Within DFT-r2SCAN, the (110) surface of KPrMo2O8 (space group C2/c) is found to have a surface energy γ of 0.61 J/m^2.
The (101) surface of magnesium pyrosulfate (space group P-1) was studied in DFT-r2SCAN, where its surface energy γ equals 0.34 J/m^2.
Within DFT-r2SCAN, the (112) surface of SrPtZn (space group Cmcm) is found to have a surface energy γ of 0.77 J/m^2.
Within DFT-r2SCAN, the (321) surface of bcc iron is found to have a surface energy γ of 2.61 J/m^2. Experiment gives Fe (δ, Im-3m) a mean surface energy of 2.08 J/m² (at the melting point).
Within DFT-r2SCAN, the (114) surface of Ni3Pt4Ga (space group I4/mmm) is found to have a surface energy γ of 1.65 J/m^2.
Within DFT-r2SCAN, the (401) surface of Ti3Pd7 (space group C2/m) is found to have a surface energy γ of 1.97 J/m^2.
The (010) surface of TaV2C (space group Cmcm) was studied in r²SCAN+rVV10, where its surface energy γ equals 3.15 J/m^2.
Within DFT-r2SCAN, the (110) surface of HfSeI (space group P42/mmc) is found to have a surface energy γ of 0.30 J/m^2.
The (24-1) surface of Ag16Al16Te7Se24S (space group C2) was studied in DFT-r2SCAN, where its surface energy γ equals 0.38 J/m^2.
Within DFT-r2SCAN, the (11-1) surface of Ca3WO6 (space group P21/c) is found to have a surface energy γ of 1.19 J/m^2.
The (101) surface of ZrO2 (space group P42/nmc) was studied in r²SCAN+rVV10, where its surface energy γ equals 1.45 J/m^2. When ZrO2 (tetragonal, P42/nmc) is measured, the mean surface energy is 0.9 J/m² (nanostructure, surface enthalpy, nanocrystalline samples, area from XRD crystallite size, oxide melt solution calorimetry).
Within DFT-r2SCAN, the (100) surface of Ba2WO3F4 (space group Cc) is found to have a surface energy γ of 0.55 J/m^2.